compound; symmetry; case; method; remark; substitution energy [eV]
pyrite-type PdN2; Pa-3; Sc substituting for Pd, 1 in 8; r²SCAN-L; doubtful; -3.25
Co2HfSi2; I4/mmm, #139; copper-on-silicon substitution, 1 in 10; OFR2; doubtful: it includes the strain energy of another functional's geometry; 2.10